With MS2, we obtain for a neutral P vacancy in Cs2Al2P2O9 [P-1] (45-atom cell, from the pure elements) (remark: doubtful: it includes the strain energy of another functional's geometry) an E_f of 11.89 eV.

With DFT-PBEsol, we obtain for a hafnium atom occupying a titanium lattice site (Hf_{Ti}) (next to 4 Co, 1 Ir and 9 Ti) in Co1 Ir1 Ti4 [P4/mmm] (1 out of 16) a substitution energy E_sub of 0.26 eV.